1. bare (111)-oriented aluminum surface, ordered monolayer of the amine C12H27N (R-NH2 → RNH2*, R = dodecyl), areal density 4.15 nm⁻², 2-molecule supercell: r²SCAN+rVV10 on rev-vdW-DF2 geometries (remark: not checked against measurements; a thicker slab binds a little more weakly) monolayer formation energy per molecule from the uncoated substrate and the vapor (negative values favorable) -1.59 eV
2. bare (111)-oriented rhodium surface, ordered monolayer of the alcohol C12H26O (R-OH → RO* + ½ H2, R = dodecyl), areal density 5.36 nm⁻², 1-molecule supercell: r²SCAN+rVV10 on rev-vdW-DF2 geometries (remark: not checked against measurements) monolayer formation energy per molecule from the uncoated substrate and the vapor (negative values favorable) -1.23 eV, work function of the bare surface 5.25 eV
3. clean AlN(10-10), ordered monolayer of the sulfonic acid C8H18O3S (R-SO3H → RSO3* + H*, R = octyl, H* on a surface anion), areal density 3.24 nm⁻², 1-molecule supercell: optB88-vdW on rev-vdW-DF2 geometries (remark: not checked against measurements) monolayer formation energy per molecule from the uncoated substrate and the vapor (negative values favorable) -5.96 eV
4. hydroxylated α-quartz SiO$_2$(0001) (9.7 geminal silanols/nm²), ordered monolayer of the silanetriol C7H10O3Si (O-H* + R-Si(OH)3 → O-Si(OH)2R* + H2O, R = benzyl), areal density 3.25 nm⁻², 2-molecule supercell: optB88-vdW on rev-vdW-DF2 geometries (remark: not checked against measurements; the silanes aren't cross-linked) monolayer formation energy per molecule from the uncoated substrate and the vapor (negative values favorable) -0.96 eV